Simulation summary

transition-state theory on ωB97M-V//PBE0-D3(BJ) gives the gas-phase reaction InH2(OEt) → InH3 + MeCHO (remark: not checked against measurements) a log10 of the high-pressure-limit rate constant in s⁻¹ at 200 °C of 1.0, a log10 of the high-pressure-limit rate constant in s⁻¹ at 300 °C of 3.1 and a log10 of the high-pressure-limit rate constant in s⁻¹ at 400 °C of 4.6.
transition-state theory on CCSD(T)//PBE0-D3(BJ) gives the gas-phase reaction AlH2(OiPr) → AlH3 + Me2CO (remark: not checked against measurements; the saddle lies below the separated products) a log10 of the high-pressure-limit rate constant in s⁻¹ at 200 °C of -3.1, a log10 of the high-pressure-limit rate constant in s⁻¹ at 300 °C of 0.5 and a log10 of the high-pressure-limit rate constant in s⁻¹ at 400 °C of 2.4.